Simulation summary

formula	case	method	remark	result
single Al impurity atom in glassy SiO2 with 1 OH group to 6 Si	charge +2, Fermi level at mid-gap, mean over cells' lowest sites	DFT-r2SCAN	not checked against measurements; the glass is a bond-switching model	E_sol (ref. bulk Al) 1.98 eV; solution energy (atomic Al reference) -1.61 eV
Al-terminated γ-TiAl(110) with one Ti atom replaced by N at a depth of 1.3 Å	indices of the four-atom cell, N relaxes off the site	RPBE on rescaled rev-vdW-DF2 geometries	the same calculation in rev-vdW-DF2 missed its lab check on pure metals	ΔE for host + NH3(g) → host with N in place of one Ti + 3/2 H2(g) + Ti(s) 1.16 eV; segregation energy ΔE_seg referenced to a like site 4.2 Å beneath the surface (negative values favour this site) 0.27 eV